Simulation summary

- LiF (Fm-3m), in tension along [110], other stresses relaxed: DFT (r2SCAN) separation of the lithium–fluorine neighbours most extended by the load at 12.5% applied tensile strain 2.123 angstrom